Calculated properties

Q: What does HSE06 give for a randomly substituted solid solution of Cu1.083Ag1.917AsS4 in Pmn21?
A: The theoretical gap bowing is 0.53 eV.

Task: estimate the r2SCAN with HSE06 band edges result for the Si_i defect in moissanite-6H (CSi) (remark: further charges may be stable).
Answer: emission width at 300 K (hole capture at charge +3) 0.31 eV

Task: estimate the r2SCAN+rVV10 result for the (100) surface of HgCd3Te4 in P-43m (ending in Cd (out of HgCd) over 2 Te, from the bulk band edges).
Answer: electron affinity 4.51 eV

Q: What does r²SCAN give for a pair of Nb_Rh and Rh_Nb antisite defects in L12 NbRh3 (charge: 0)?
A: The energy to exchange two nearby atoms is 2.89 eV.

Task: estimate the r²SCAN result for a monoclinic LaP5(011) slab in P21/m (outermost layer P, subsurface P, P and P).
Answer: theoretical gap at face 0.20 eV

Task: estimate the r2SCAN+U result for the (110) surface of Ca2MnTa2O8 in C2/c (ending in CaO over O, from the bulk band edges).
Answer: electron affinity 0.46 eV

Task: estimate the r2SCAN with HSE06 band edges result for the Al_i defect in delafossite AgAlO2 in R-3m (atomic chemical potentials pinned by the products of host decomposition) (remark: further charges may be stable).
Answer: formation energy with Fermi level in mid gap 7.68 eV

Q: What does r2SCAN+rVV10 give for a triclinic Cd(H2PO3)2·H2O(010) slab in P-1 (outermost layer H, subsurface O)?
A: The outer atoms move out from slab middle (H) is 0.09 Å.

Task: estimate the r²SCAN result for a randomly substituted solid solution of W0.5Nb0.5 in Im-3m.
Answer: energy of formation -0.04 eV per atom

Task: estimate the r2SCAN with HSE06 band edges result for the Ba_Sc defect in cubic Ba2O6SbSc in Fm-3m (remark: further charges may be stable).
Answer: emission width at 300 K (electron capture at charge 0) 0.77 eV

Q: What does HSE06 give for the P_Ge defect in cubic ordered Ge0.125Si0.875 in P-43m?
A: The transition level above valence band (+1/0) is 0.93 eV and the transition level below conduction band (+1/0) is 0.03 eV.

Task: estimate the HSE06 result for the Al_Zn defect in tetragonal AgCuSnTe4Zn in I-4.
Answer: transition level above valence band (+1/0) 0.44 eV and transition level below conduction band (+1/0) 0.00 eV

Task: estimate the r2SCAN with HSE06 band edges result for the V_Ag defect in rhombohedral AgInS2 in R-3m (defect formation energy minimized over growth conditions).
Answer: formation energy with Fermi level in mid gap 0.26 eV

Q: What does HSE06 give for an orthorhombic Al5BO9(110) slab in Cmc21 (outermost layer O (out of AlO2), subsurface AlO (out of AlO2) and Al, from the bulk band edges)?
A: The electron affinity is 2.39 eV.

Task: estimate the r2SCAN with HSE06 band edges result for the V_Cd defect in cubic ordered Cd0.75Zn0.25S in P-43m (remark: further charges may be stable).
Answer: unpaired electrons (charge +2) 0.00, unpaired electrons (charge 0) 0.00, unpaired electrons (charge -1) 1 and unpaired electrons (charge -2) 0.00

Q: What does HSE06 give for the V_N defect in spinel Ge3N4?
A: The transition level above valence band (0/-1) is 3.00 eV and the transition level below conduction band (0/-1) is 0.44 eV.